First-principles data

When a nitrogen dopant on an oxygen site (N_O) in GeO8Ti3 [C222] (Wyckoff position 4g (0, 0.2, 0), chemical potential limit giving the lowest defect formation energy) is calculated with r2SCAN with HSE06 band edges, the ΔE_f(q = +2) with the Fermi energy at the VBM is -0.46 eV. We ran r2SCAN with HSE06 band edges on the niobium self-interstitial (Nb_i) in tetragonal yttrium niobate (in the growth environment that most promotes this defect) and found that its ΔE_f(q = +5) with the Fermi energy at the VBM is -13.50 eV, its ΔE_f(q = +4) with the Fermi energy at the VBM is -10.35 eV, its ΔE_f(q = +3) with the Fermi energy at the VBM is -7.51 eV, its ΔE_f(q = +2) with the Fermi energy at the VBM is -4.22 eV, its ΔE_f(q = +1) with the Fermi energy at the VBM is -0.73 eV and its ΔE_f(q = 0) with the Fermi energy at the VBM is 3.65 eV. When the barium self-interstitial (Ba_i) in BaHfF6 (barium hexafluorohafnate) [Cmme] (in the growth environment that most promotes this defect) is calculated with r2SCAN with HSE06 band edges (remark: further charges may be stable), the ΔE_f(q = +1) with the Fermi energy at the VBM is -1.35 eV. When a nitrogen dopant on an oxygen site (N_O) in Al3GaO6 [R-3] (18f site at (0.01, 0.71, 0.37), most favorable growth conditions for the defect) is calculated with r2SCAN with HSE06 band edges (remark: further charges may be stable), the ΔE_f(q = +2) with the Fermi energy at the VBM is 0.52 eV.